LaCuSO in #160 was studied in HSE, where its E_onset (α = 10 μm⁻¹) equals 3.791 eV, its power reflection coefficient at 589 nm equals 17.07 %, its n at 589 nm equals 2.408, its extinction coefficient at 589 nm equals 0.000, its n at 193 nm equals 2.082 and its extinction coefficient at 193 nm equals 1.174.
Experimentally, SiO2 (phase not stated) has a band gap of 9.0 eV (300 K). Within DD-PBE0, SiO2 in Ama2 is found to have a calculated largest eigenvalue gap in the neighborhood of the Fermi level of 10.56 eV and a calculated occupied-unoccupied gap of 10.56 eV.
Co(Ru) in RuTlF6 in #148 (1 out of 4) was studied in GGA-PBEsol, where its ΔE_sub equals 1.86 eV.
As(Si) in Y2Pd5Si2 in #123 (1 out of 8) was studied in r²SCAN, where its density of electronic states g(E) within roughly 0.4 eV on either side of the Fermi level equals 0.303 states/eV per atom.
Within GGA-PBEsol, In substituting for Si in Rh5Ge2Si in Pbam (1 in 4) is found to have a density of electronic states g(E) within roughly 0.4 eV on either side of the Fermi level of 0.542 states/eV per atom.
Within GGA-PBEsol, Ga(Fe) in Mn3FeAl4 in #123 (1 out of 4) is found to have a ΔE_sub of 0.99 eV.
Experiment gives undoped HfS3 (ZrSe3 type, P21/m) an optical gap of 2.8 eV (optical absorption). Within GGA-PBEsol, Te(S) (site 3 of 3) in HfS3 in #11 (1 out of 24) is found to have a calculated largest eigenvalue gap in the neighborhood of the Fermi level of 0.770 eV and a calculated occupied-unoccupied gap of 0.770 eV.
Cd(Tl) (6-fold site) in Nb2Tl5S4Br9 in #12 (1 out of 10) was studied in TASK, where its calculated largest eigenvalue gap in the neighborhood of the Fermi level equals 2.241 eV and its calculated occupied-unoccupied gap equals 0.000 eV.
The (101) surface of PtTe in P42/mmc (6.8 Å film) was studied in HSE (remark: doubtful: it includes the strain energy of another functional's geometry), where its surface energy per unit area equals 0.60 J/m².
Within rVV10, La(Sc) in ScSb3S6 in #11 (1 out of 4) is found to have a ΔE_sub of -1.13 eV.
Ta(Zr) (site 3 of 3) in ordered Hf0.375Zr0.625N in #166 (1 out of 10) was studied in r²SCAN, where its lattice parameter along the a axis equals 6.432 Å, its c equals 15.79 Å, its average distance from the dopant site to its 6 nearest neighbors equals 2.276 Å and its volume change per atom equals -0.851 %.
Within r²SCAN, the MgVN2(10-10) surface in #166 (slab thickness = 4.2 Å) is found to have a calculated bandgap energy of 0.00 eV.